Task: estimate the HSE06 result for a ruthenium substitutional on cobalt (RuCo) in tetragonal TaCoAl5 (P4/mmm) (1 in 4).
Answer: substitution energy -1.15 eV

Task: estimate the PET-OMAD-S (machine-learned potential) result for the (11-20) surface of Mg2InN (P63/mmc) (8.0 Å film).
Answer: surface energy 1.21 J/m²

Q: What does BEEF-vdW give for CoAu3Al6 (P3m1)?
A: The theoretical band gap is 0.00 eV.

Q: What does PBEsol give for trigonal cobalt(II) antimonate (CoSb2O6) (P-31m) (remark: not the ground state)?
A: The lowest optical phonon at the zone centre (negative if imaginary) is 104.7 cm⁻¹.

Task: estimate the HSE06 result for YAg2Al2 (P4/nmm).
Answer: density of states within about 0.2 eV of the Fermi level 0.362 states/eV per atom

Q: What does OFR2 give for a neutral boron monovacancy (VB) in hexagonal YZrB4 (P6/mmm) (24-atom cell, from the pure elements) (remark: doubtful: it includes the strain energy of another functional's geometry)?
A: The defect formation energy is 3.38 eV.

Q: What does optB86b-vdW give for the orthorhombic Ti3In (100) surface (Pmmn) (11.8 Å film)?
A: The theoretical band gap is 0.00 eV.

Q: What does r²SCAN+rVV10 give for a gold substitutional on cobalt (AuCo) (next to 1 Co, 2 Fe, 7 Ni and 2 Pd) in monoclinic Fe3Co3PdNi9 (Pm) (1 in 6)?
A: The density of states within about 0.4 eV of the Fermi level is 0.782 states/eV per atom, the spin polarisation near the Fermi level is -65.93 %, the net spin moment of the cell is 40.4 μB and the largest spin moment on one atom is 3.147 μB.